{"formula": "low quartz (silicon(IV) oxide)", "case": "fluorine interstitial, net magnetization 0 μB (q = +1), 1 μB (q = 0), metastable geometry for q = 0", "xc": "r2SCAN meta-GGA", "remark": "the same atoms are lower as another defect; from an extrapolated curve; such values missed their lab check", "Franck–Condon relaxation energy in charge state +1 after a vertical transition from charge state 0 [eV]": 1.32, "Huang–Rhys S of the final charge state +1 after a vertical transition at the geometry of charge state 0": 20}
{"formula": "wurtzite gallium mononitride", "case": "cadmium–vacancy defect pair (Cd_Ga–V_Ga), M_tot = 2 μ_B at q = +2, M_tot = 1 μ_B at q = +1", "xc": "HSE06 hybrid DFT", "remark": "the same atoms are lower as another defect; such values missed their lab check", "Franck–Condon relaxation energy in charge state +2 after a vertical transition from charge state +1 [eV]": 0.68, "Huang–Rhys S of the final charge state +2 after a vertical transition at the geometry of charge state +1": 18, "effective phonon frequency ħΩ for charge state +2 in the +2/+1 configuration coordinate diagram [meV]": 33, "Franck–Condon relaxation energy in charge state +1 after a vertical transition from charge state +2 [eV]": 0.62, "Huang–Rhys S of the final charge state +1 after a vertical transition at the geometry of charge state +2": 16, "effective phonon frequency ħΩ for charge state +1 in the +2/+1 configuration coordinate diagram [meV]": 33}
{"formula": "cubic diamond (carbon)", "case": "platinum substitutional, net magnetization 2 μB (q = 0), 3 μB (q = -1), metastable geometry for q = 0", "xc": "HSE06 hybrid DFT", "remark": "such values missed their lab check", "Franck–Condon relaxation energy in charge state 0 after a vertical transition from charge state -1 [eV]": 0.21, "Huang–Rhys S of the final charge state 0 after a vertical transition at the geometry of charge state -1": 5.7, "effective phonon frequency ħΩ for charge state 0 in the 0/-1 configuration coordinate diagram [meV]": 37, "Franck–Condon relaxation energy in charge state -1 after a vertical transition from charge state 0 [eV]": 0.19, "Huang–Rhys S of the final charge state -1 after a vertical transition at the geometry of charge state 0": 5.5, "effective phonon frequency ħΩ for charge state -1 in the 0/-1 configuration coordinate diagram [meV]": 35}
{"formula": "wurtzite aluminium nitride", "case": "aluminum–nitrogen divacancy (V_Al–V_N), M_tot = 0 μ_B at q = +2, M_tot = 1 μ_B at q = +1", "xc": "r2SCAN meta-GGA", "remark": "the spin is unsure; may be a broken-symmetry spin state; such values missed their lab check", "Franck–Condon relaxation energy in charge state +2 after a vertical transition from charge state +1 [eV]": 0.50, "Huang–Rhys S of the final charge state +2 after a vertical transition at the geometry of charge state +1": 7.7, "effective phonon frequency ħΩ for charge state +2 in the +2/+1 configuration coordinate diagram [meV]": 51, "Franck–Condon relaxation energy in charge state +1 after a vertical transition from charge state +2 [eV]": 0.54, "Huang–Rhys S of the final charge state +1 after a vertical transition at the geometry of charge state +2": 8.0, "effective phonon frequency ħΩ for charge state +1 in the +2/+1 configuration coordinate diagram [meV]": 55}
{"formula": "cubic gallium monoarsenide", "case": "carbon–vacancy defect pair (C_As–V_As), M_tot = 0 μ_B at q = +2, M_tot = 1 μ_B at q = +1", "xc": "HSE06 hybrid DFT", "remark": "one charge is never the lowest (negative U); such values missed their lab check", "Franck–Condon relaxation energy in charge state +2 after a vertical transition from charge state +1 [eV]": 0.56, "Huang–Rhys S of the final charge state +2 after a vertical transition at the geometry of charge state +1": 44, "effective phonon frequency ħΩ for charge state +2 in the +2/+1 configuration coordinate diagram [meV]": 13, "Franck–Condon relaxation energy in charge state +1 after a vertical transition from charge state +2 [eV]": 0.35, "Huang–Rhys S of the final charge state +1 after a vertical transition at the geometry of charge state +2": 30, "effective phonon frequency ħΩ for charge state +1 in the +2/+1 configuration coordinate diagram [meV]": 11}
{"formula": "4H-SiC", "sg": "P63mc", "case": "vanadium (V, which isn't a vacancy) on Si's site next to a vacancy of Si, on the hexagonal site of Si and the quasi-cubic site of Si, net spin 0 μB at charge +1 and 1 μB at charge 0, in a metastable form at charge +1", "xc": "HISS", "remark": "the same atoms are lower as another defect; the spin is unsure; may be a broken-symmetry spin state; a lower electronic state was found; such values missed their lab check", "Franck–Condon relaxation energy in charge state +1 after a vertical transition from charge state 0 [eV]": 0.33, "Huang–Rhys S of the final charge state +1 after a vertical transition at the geometry of charge state 0": 4.8, "effective phonon frequency ħΩ for charge state +1 in the +1/0 configuration coordinate diagram [meV]": 59, "Franck–Condon relaxation energy in charge state 0 after a vertical transition from charge state +1 [eV]": 0.38, "Huang–Rhys S of the final charge state 0 after a vertical transition at the geometry of charge state +1": 5.4, "effective phonon frequency ħΩ for charge state 0 in the +1/0 configuration coordinate diagram [meV]": 63}
{"formula": "beta-trisilicon tetranitride", "sg": "P63/m, no. 176", "case": "phosphorus–oxygen defect pair (P_Si–O_i), M_tot = 1 μ_B at q = 0, M_tot = 0 μ_B at q = -1", "xc": "DD-r²SCAN", "remark": "it has rearranged away from the named sites; such values missed their lab check", "Franck–Condon relaxation energy in charge state 0 after a vertical transition from charge state -1 [eV]": 0.95, "Huang–Rhys S of the final charge state 0 after a vertical transition at the geometry of charge state -1": 12, "effective phonon frequency ħΩ for charge state 0 in the 0/-1 configuration coordinate diagram [meV]": 70, "Franck–Condon relaxation energy in charge state -1 after a vertical transition from charge state 0 [eV]": 1.01, "Huang–Rhys S of the final charge state -1 after a vertical transition at the geometry of charge state 0": 12, "effective phonon frequency ħΩ for charge state -1 in the 0/-1 configuration coordinate diagram [meV]": 78}
{"formula": "cubic scandium(III) oxide", "sg": "Ia-3, no. 206", "case": "fluorine substituting for oxygen, M_tot = 1 μ_B at q = 0, M_tot = 0 μ_B at q = -1", "xc": "r2SCAN meta-GGA", "remark": "one charge would lose its carrier to a band; from an extrapolated curve; such values missed their lab check", "Franck–Condon relaxation energy in charge state -1 after a vertical transition from charge state 0 [eV]": 0.61, "Huang–Rhys S of the final charge state -1 after a vertical transition at the geometry of charge state 0": 12}
{"formula": "monoclinic hafnium dioxide", "case": "silicon–tungsten defect pair (Si_Hf–W_Hf), net magnetization 2 μB (q = -2), 1 μB (q = -3), metastable geometry for q = -2", "xc": "HSE06 hybrid DFT", "remark": "the pair isn't bound at some charges; such values missed their lab check", "Franck–Condon relaxation energy in charge state -2 after a vertical transition from charge state -3 [eV]": 0.82, "Huang–Rhys S of the final charge state -2 after a vertical transition at the geometry of charge state -3": 18, "effective phonon frequency ħΩ for charge state -2 in the -2/-3 configuration coordinate diagram [meV]": 37, "Franck–Condon relaxation energy in charge state -3 after a vertical transition from charge state -2 [eV]": 0.72, "Huang–Rhys S of the final charge state -3 after a vertical transition at the geometry of charge state -2": 16, "effective phonon frequency ħΩ for charge state -3 in the -2/-3 configuration coordinate diagram [meV]": 34}
{"formula": "baddeleyite (zirconium oxide)", "case": "carbon substituting for oxygen, 3-fold Zr-coordinated O site, mean distance 2.09 Å, total magnetic moment 1 μB for q = +5 and 0 μB for q = +4, metastable configuration for q = +5", "xc": "r2SCAN meta-GGA", "remark": "it has rearranged away from the named sites; one charge is never the lowest (negative U); from an extrapolated curve; such values missed their lab check", "Franck–Condon relaxation energy in charge state +5 after a vertical transition from charge state +4 [eV]": 1.87, "Huang–Rhys S of the final charge state +5 after a vertical transition at the geometry of charge state +4": 23}
{"formula": "sinoite (disilicon dinitride oxide)", "case": "boron substituting for silicon, M_tot = 2 μ_B at q = +1, M_tot = 1 μ_B at q = 0", "xc": "HISS", "remark": "such values missed their lab check", "Franck–Condon relaxation energy in charge state +1 after a vertical transition from charge state 0 [eV]": 1.10, "Huang–Rhys S of the final charge state +1 after a vertical transition at the geometry of charge state 0": 14, "effective phonon frequency ħΩ for charge state +1 in the +1/0 configuration coordinate diagram [meV]": 72, "Franck–Condon relaxation energy in charge state 0 after a vertical transition from charge state +1 [eV]": 1.21, "Huang–Rhys S of the final charge state 0 after a vertical transition at the geometry of charge state +1": 14, "effective phonon frequency ħΩ for charge state 0 in the +1/0 configuration coordinate diagram [meV]": 81}
{"formula": "HfZrO4", "sg": "Pc", "case": "La on Hf's site, net spin 1 μB at charge 0 and 0 μB at charge -1", "xc": "HISS", "remark": "the same atoms are lower as another defect; such values missed their lab check", "Franck–Condon relaxation energy in charge state 0 after a vertical transition from charge state -1 [eV]": 1.28, "Huang–Rhys S of the final charge state 0 after a vertical transition at the geometry of charge state -1": 39, "effective phonon frequency ħΩ for charge state 0 in the 0/-1 configuration coordinate diagram [meV]": 28, "Franck–Condon relaxation energy in charge state -1 after a vertical transition from charge state 0 [eV]": 1.48, "Huang–Rhys S of the final charge state -1 after a vertical transition at the geometry of charge state 0": 44, "effective phonon frequency ħΩ for charge state -1 in the 0/-1 configuration coordinate diagram [meV]": 30}
{"formula": "alpha-aluminium oxide", "case": "gallium–hydrogen defect pair (Ga_Al–H_i), net magnetization 1 μB (q = -2), 0 μB (q = -3), metastable geometry for q = -2", "xc": "r2SCAN meta-GGA", "remark": "it has rearranged away from the named sites; the pair isn't bound at some charges; such values missed their lab check", "Franck–Condon relaxation energy in charge state -2 after a vertical transition from charge state -3 [eV]": 1.77, "Huang–Rhys S of the final charge state -2 after a vertical transition at the geometry of charge state -3": 30, "effective phonon frequency ħΩ for charge state -2 in the -2/-3 configuration coordinate diagram [meV]": 52, "Franck–Condon relaxation energy in charge state -3 after a vertical transition from charge state -2 [eV]": 1.64, "Huang–Rhys S of the final charge state -3 after a vertical transition at the geometry of charge state -2": 25, "effective phonon frequency ħΩ for charge state -3 in the -2/-3 configuration coordinate diagram [meV]": 58}
{"formula": "rutile TiO2", "sg": "P42/mnm", "case": "Au on Ti's site, net spin 1 μB at charge 0 and 0 μB at charge -1, in a metastable form at charge 0 and -1", "xc": "HSE06 hybrid DFT", "remark": "one charge is never the lowest (negative U); depends on the cell's size; a lower state was found; such values missed their lab check", "Franck–Condon relaxation energy in charge state 0 after a vertical transition from charge state -1 [eV]": 0.89, "Huang–Rhys S of the final charge state 0 after a vertical transition at the geometry of charge state -1": 17, "effective phonon frequency ħΩ for charge state 0 in the 0/-1 configuration coordinate diagram [meV]": 45, "Franck–Condon relaxation energy in charge state -1 after a vertical transition from charge state 0 [eV]": 0.86, "Huang–Rhys S of the final charge state -1 after a vertical transition at the geometry of charge state 0": 16, "effective phonon frequency ħΩ for charge state -1 in the 0/-1 configuration coordinate diagram [meV]": 45}
{"formula": "bixbyite indium sesquioxide", "sg": "Ia-3, no. 206", "case": "gallium–vacancy defect pair (Ga_In–V_In), In sites with 6 O ligands, mean bond length 2.19 Å, and 6 O ligands, mean bond length 2.19 Å, net spin moment 2 μB when the charge is +1 and 1 μB when it is 0", "xc": "HSE06 hybrid DFT", "remark": "the same atoms are lower as another defect; such values missed their lab check", "Franck–Condon relaxation energy in charge state +1 after a vertical transition from charge state 0 [eV]": 0.81, "Huang–Rhys S of the final charge state +1 after a vertical transition at the geometry of charge state 0": 25, "effective phonon frequency ħΩ for charge state +1 in the +1/0 configuration coordinate diagram [meV]": 27, "Franck–Condon relaxation energy in charge state 0 after a vertical transition from charge state +1 [eV]": 1.11, "Huang–Rhys S of the final charge state 0 after a vertical transition at the geometry of charge state +1": 32, "effective phonon frequency ħΩ for charge state 0 in the +1/0 configuration coordinate diagram [meV]": 31}
{"formula": "CaF2", "sg": "Fm-3m", "case": "vacancy of F, net spin 0 μB at charge +1 and 1 μB at charge 0", "xc": "r2SCAN meta-GGA", "remark": "from an extrapolated curve; such values missed their lab check", "Franck–Condon relaxation energy in charge state 0 after a vertical transition from charge state +1 [eV]": 1.83, "Huang–Rhys S of the final charge state 0 after a vertical transition at the geometry of charge state +1": 49}